Computed values

compound, space group, system, theory, calculated VBM–CBM gap [eV]
Zr6CN4O, No. 5, biaxially strained by +3% in the (001) plane, GGA-PBEsol, 0.00
La2YBiO4Te2, Amm2, -2% uniaxial strain along [010], HSE06, 1.71